Formula & Space group & Theory & Auxiliary-field quantum Monte Carlo correction to the cohesive energy [eV/atom] \\
\hline
Be2SeS & I-42d & AFQMC on cohesion (against r²SCAN) & -0.02 \\
Li$_4$O$_5$Te & #87 & AFQMC on cohesion (against r²SCAN) & 0.02 \\
BaCdFP & #129 & AFQMC on cohesion (against r²SCAN) & -0.05 \\
LiNaS & #194 & AFQMC on cohesion (against r²SCAN+rVV10) & -0.02 \\
α-copper gallium oxide & - & AFQMC on cohesion (against r²SCAN) & -0.01 \\
HgS$_4$Y$_2$ & #119 & AFQMC on cohesion (against r²SCAN+rVV10) & -0.08 \\
scandium(III) sulfide & #12 & AFQMC on cohesion (against r²SCAN+rVV10) & -0.18 \\
CaMgMo$_2$N$_4$ & #164 & AFQMC on cohesion (against r²SCAN) & 0.19 \\